DFT results

With a collision-limit estimate on ωB97M(2)//PBE0-D3(BJ), we obtain for the gas-phase reaction Ga(nPr)3 → Ga(nPr)2 + nPr (remark: not checked against measurements) a common logarithm of an upper bound on the high-pressure-limit rate constant in s⁻¹ at 200 °C of -12.6, a common logarithm of an upper bound on the high-pressure-limit rate constant in s⁻¹ at 300 °C of -6.7 and a common logarithm of an upper bound on the high-pressure-limit rate constant in s⁻¹ at 400 °C of -2.5.

Calculations on the reaction CH2NH* → CHNH* + H* on Si-terminated PtSi(011) (axes b < a < c) with optB88-vdW//rev-vdW-DF2 (remark: the same calculation in rev-vdW-DF2 missed its lab check) yield an Ea from the adsorbed reactant of 1.23 eV and an ETS − E(gas-phase reactant) of -0.77 eV.

With rev-vdW-DF2, we obtain for the Mo2N(001) slab (β phase, Mo/N termination) with MoONCl2 adsorbed a net QTAIM charge on the adsorbate of -1.69 e, a work function shift on adsorption at 1 adsorbate per 1.08 nm² of 0.70 eV and a highest harmonic vibrational frequency of the adsorbate of 772 cm⁻¹.

Calculations on wurtzite GaN with 8.33% Ca and 8.33% Ti on the cation sublattice ((0001) thin film under +2% biaxial strain, one quasirandom Ga40Ca4Ti4N48 supercell, monodomain state) with LDA (remark: not checked against measurements) yield an elastic stiffness constant C11 of 281 GPa, an elastic stiffness constant C12 of 114 GPa, an elastic stiffness constant C13 of 102 GPa, an elastic stiffness constant C33 of 274 GPa and an elastic stiffness constant C44 of 84 GPa.